formula, space group, system, theory, result, observed
RbCdSb, P-6m2, element: Rb, "PBEsol, harmonic", PBEsol rms displacement of Rb along one axis at 298 K 0.172 angstrom, -
Tl2Lu2SnS5, R3m, -, HSE06, calculated band-gap energy 0.79 eV, -
fergusonite YNbO4, C2/c, -, G0W0 from r²SCAN, "calculated direct–fundamental quasiparticle gap difference (G₀W₀, electron–hole interaction neglected) 0.13 eV", -
Cu2CoMnS4, I-42m, -, r2SCAN, mass density 4.06 g/cm^3; energy relative to the most stable decomposition products 137 meV atom⁻¹; cohesive energy per atom 3.90 eV/atom; Fermi-level density of states 0.38 per eV per atom, -
Na2PdAs2, P2_1/c, -, r²SCAN+rVV10, mean atomic volume 19.8 Å³/atom, -
Rb2Cu3S3, P4/nmm, no spin, r2SCAN, mass density 4.48 g/cm^3; cohesive energy per atom 3.45 eV/atom; Fermi-level density of states 0.564 per eV per atom, -
LiBaCl3, Ama2, -, BEEF-vdW, mass density 3.05 g/cm^3, -
BiBr3, P2_13, -, PBE, mass density 4.62 g/cm^3; energy relative to the most stable decomposition products 74 meV atom⁻¹; cohesive energy per atom 2.37 eV/atom, "BiBr3 (P21/c): density = 5.6 g/cm³ (printed as specific gravity), cohesive energy = 1.96 eV per atom (heats of formation)"
Ag3SbS4, R3c, "ion: Ag, by: vacancy, directions: 1", a learned potential (on structures that it relaxed and DFT didn't), activation energy for Ag vacancy hopping (machine-learned force field) 0.38 eV, -
EuPO3, C2/m, -, "a learned potential, which relaxed it where DFT didn't", "relaxed volume (MLIP only) 17.17 Å³/atom; formation energy (MLIP relaxation, no DFT) -2.936 eV/atom; energy above hull after MLIP-only relaxation 161 meV atom⁻¹", -
LiLuOF2, P21/c, -, PBEsol, mean atomic volume 11.6 Å³/atom, -
Sr2ZnO2Cl2, I4/mmm, -, an optimally tuned hybrid (PBE-based), tuned short-range exact-exchange admixture 24.5 %; ⟨r²⟩ − ⟨r⟩² of the Wannier function used for tuning 1.28 Å², -